GGA-PBE gives GeSiN2O (Cc, monoclinic) (biaxial ε_∥ = +1.5%, (001) plane) (remark: doubtful) an energy relative to the unstrained cell of 4.328 meV/atom.
GGA-PBE gives MnNiTe2 (P-3m1, trigonal) a density of states within about 0.2 eV of the Fermi level of 0.562 states/eV per atom, a mean Fermi velocity of 4.471 10⁵ m/s, a spin polarisation near the Fermi level of 15.71 % and a largest spin moment on one atom of 3.418 μB.
LDA gives Hg6PAs3 (R-3m) a volume of 24.7 Å³/atom.
GGA-PBEsol predicts that Hf3NbN4 (C2/m, monoclinic) (biaxial ε_∥ = +1.2%, (010) plane) has a density of states within about 0.2 eV of the Fermi level of 0.321 states/eV per atom, an energy relative to the unstrained cell of 5.288 meV/atom and a mean in-plane stress, positive in tension of 6.579 GPa.